DFT results

rhombohedral MgTe in R-3m | HSE06+D3 | computed energy band gap 2.86 eV; vs lab value: MgTe (zincblende, F-43m): band gap = 3.4 eV (direct, low temperature)
trigonal Mg<sub>2</sub>CdHgTe<sub>4</sub> in P3m1 | SOGGA | computed energy band gap 0.53 eV
tetragonal Sc<sub>2</sub>CuGa<sub>2</sub> in P4/mbm, (100)-oriented surface, 6.4 Å thick film | HSE12s | computed energy band gap 0.00 eV
orthorhombic Fe<sub>2</sub>Pd<sub>6</sub>Au in Fmmm | PBEsol+DMFT | computed energy band gap 0.00 eV
YScTa2O8 in P2 | GW (G₀W₀@r2SCAN) | computed energy band gap 6.15 eV
rhombohedral Ba<sub>2</sub>SrNb<sub>2</sub>O<sub>8</sub> in R-3m | HSEsol | computed energy band gap 5.88 eV
monoclinic CaAuInGa in C2/m | DFT (LDA) | computed energy band gap 0.00 eV
monoclinic Y<sub>3</sub>Ge<sub>2</sub>Si<sub>2</sub> in C2/m, (001)-oriented surface, 13.4 Å thick film | DFT (LDA) | computed energy band gap 0.00 eV